Computed values

When the (001) surface of V6W5Mo (space group Immm) (12.9 Å film) is calculated with r2SCAN meta-GGA, the mean distance to the nearest neighbour is 2.612 Å, the distance between the film's outermost nuclei is 10.78 Å and the shortest distance between two atoms is 2.568 Å.

When HgC4N2H4Br2 (space group C2/m) is calculated with HSE12s, the theoretical smallest direct gap is 3.632 eV.

When a sheet of Mo2SSe2Te (space group Cm) (3 layers) is calculated with HSE06+D3, the theoretical smallest direct gap is 1.426 eV.

We ran SOGGA on a N_O center (2-fold site) in orthorhombic SbTaO₄ (space group Pnna) (dopant: N, 6.25%) and found that its net spin moment of the cell is 1.002 μB and its largest spin moment on one atom is 0.484 μB.

When monoclinic Pd₆Au₅Ag (space group P2/m) is calculated with r2SCAN+SOC (remark: doubtful: it includes the strain energy of another functional's geometry), the formation energy is -0.11 eV/atom.

When orthorhombic Pt₃Si (space group Pnma) is calculated with DFT (PBEsol), the volume is 14.6 Å³/atom.

When a free-standing 2D crystal of YSiTe₃ is calculated with HISS, the ionization potential is 6.54 eV.

We ran HSE06 hybrid DFT on the (110) surface of rutile titania (13.0 Å thin film) and found that its theoretical smallest direct gap is 3.563 eV. In experiments on bulk TiO2 (rutile, P42/mnm), the smallest direct gap is 3.2 eV.

When a Nb_Mo center in tetragonal Ti₂Mo₂Rh (space group I4/mmm) (1 in every 10 substituted) is calculated with MACE-MPA-0 (machine-learned potential), the substitution energy is 0.07 eV.

When a neutral v_In center in rhombohedral Ti₂InN (space group R3m) (supercell size: 28 atoms, reference: pure elements) is calculated with DFT (PBEsol), the formation energy is 1.91 eV.

When triclinic Ag₅Sn₂ (space group P1̄) is calculated with r2SCAN+SOC, the density of states within about 0.4 eV of the Fermi level is 0.296 states/eV per atom.

When Bi substituting for Sb (site 3 of 5) in Ga4Al2AsSb5 (space group P3m1) (1 in 20) is calculated with r2SCAN+D4+SOC, the substitution energy is 0.66 eV.